Compound	Symmetry	Case	Method	Remark	Result
non-crystalline In–Ga–Zn oxide with [In]:[Ga]:[Zn] = 5:1:6	-	O atom (bonded to 3 In and 1 Zn; 3.83 Å from the defect) at an O vacancy (charge 0; the missing O was bonded to 4 In; nearest metals In at 1.5 Å, In at 2.1 Å, In at 2.2 Å, In at 2.6 Å and Zn at 3.7 Å)	r2SCAN meta-GGA	not checked against measurements; a learned potential made the glass; with the core hole its sign may differ	ΔE_B(O 1s, initial state) with respect to the pristine-film O average 0.56 eV; O 1s binding energy shift in the initial-state approximation, relative to the same atom without the defect -0.05 eV
Ta adatom on free-standing 1H-WSe2 monolayer with a WSe_3 vacancy cut from the upper face, one W removed with three of its Se neighbours	-	-	RPBE on r²SCAN+rVV10 geometries	not checked against measurements; leaving the opening costs more	E_a for penetration of the sheet from below, from the landing site 0.74 eV
(2×2)-O_hcp/Ru(0001) at θ_O = 0.25	-	C atom (bonded to H, O and 2 C) of intact adsorbed AlMe2(OiPr), coverage 0.99 per nm²	RPBE ΔSCF on r²SCAN+rVV10 geometries	not checked against measurements	core-level C 1s binding-energy shift (relative to C bonded to H, O and 2 C in gaseous AlMe2(OiPr), after adding the adsorbate-free surface's work function) -1.28 eV
gas-phase dissociative ionization e⁻ + 2-C5F8 → CF3CFCCCF3 + F⁺ + 2 e⁻	-	parent molecule: octafluoro-2-pentyne	PBE0-D3(BJ)//ωB97X-D3(BJ)	-	reaction threshold energy from thermochemistry at 0 K 21.60 eV
the reaction CH3CCH* → CH3CC* + H* on Mo/N-terminated β-Mo2N(001)	-	-	optB88-vdW//rev-vdW-DF2	not checked against measurements	reaction energy E_rxn, non-interacting separate adsorbates -0.03 eV
RuSi	No. 221	freestanding 0.42-nm-thick (111)-oriented thin film, 5 atomic layers, both faces Si-terminated, 300 K, current along [10-1]	PBEsol on rescaled r²SCAN geometries	not checked against measurements	Sharvin conductance per unit width 4.75 G₀/nm; G_ballistic/A 0.876 ×10¹⁵ S/m²; per-area ballistic conductance ratio (G/A)/(G/A)_bulk 1.94; σ/σ_bulk (same constant τ) 1.21
non-crystalline In-Zn oxide of metal composition In:Zn = 1:1	-	O atom (bonded to 2 In and 2 Zn; 2.92 Å from the defect) at an O vacancy (charge +2; the missing O was bonded to 3 In and 1 Zn; nearest metals Zn at 2.1 Å, In at 2.4 Å, In at 2.6 Å, In at 2.7 Å and Zn at 2.8 Å)	r2SCAN meta-GGA	such values missed their lab check; a learned potential made the glass	¹⁷O NMR quadrupolar coupling parameter C_Q -1.67 MHz; η_Q 0.85
the product complex of the gas-phase silylation Hf(N(CH3)2)4 + SiH4 → Hf(N(CH3)2)3(SiH3) + HN(CH3)2	-	singlet	ωB97X-D3(BJ)	-	S_rel (298 K, 1 bar, separated reactants as zero) -148.4 J/(mol K); net Hirshfeld charge on the first reactant moiety 0.16 e
gaseous Mo(N(CH3)2)3(OSiH3)	-	-	ωB97M-V//ωB97X-D3(BJ)	-	ground-state spin degeneracy 2S+1 1
methylated a-SiO2 (SiOCH model) with 2.8 Si-CH3 and 1.4 OH per nm²	-	reaction O-[C3H9Si]* + AlEt3 → O-AlEt2* + [C3H9Si]Et (AlEt3 = triethylaluminium) at a full inhibitor layer of (dimethylamino)trimethylsilane (bound by SiMe3(NMe2) + H* → SiC3H9* + C2H7N; 0.7 per nm²), 1.45 nm² cell	r²SCAN+rVV10	one patch of a glass that a learned potential made; the slab may have a lower form	reacting Si···C separation at the transition state 2.53 angstrom; reacting Al···O separation at the transition state 1.90 angstrom; reacting Si···O separation at the transition state 1.96 angstrom; reacting Al···C separation at the transition state 2.04 angstrom
gaseous PtMe2(cod)⁺	-	doublet, cation of: (1,5-cyclooctadiene)dimethylplatinum	ωB97X-D3(BJ)	-	stockholder (Hirshfeld) charge on Pt 0.52 e; Hirshfeld charge on each CH3 ligand 0.00 e; Hirshfeld charge on the 1,5-cyclooctadiene ligand 0.48 e; Hirshfeld atomic spin population of platinum 0.45; Hirshfeld fragment spin population per methyl ligand 0.22; Hirshfeld spin population on the 1,5-cyclooctadiene ligand 0.11
H interstitial near the m-HfO2(001)/a-SiO2 interface	-	0.5 Å into the amorphous SiO2 from interface 2, bonded to 1 O at charge +1, bonded to 2 Hf at charge -1, Fermi level at the VBM of monoclinic HfO2, against H2 molecules	HISS	one site in one model; the H stays a proton, with its electrons on the stack's own atoms; not checked against measurements	defect formation energy in charge state 0 1.17 eV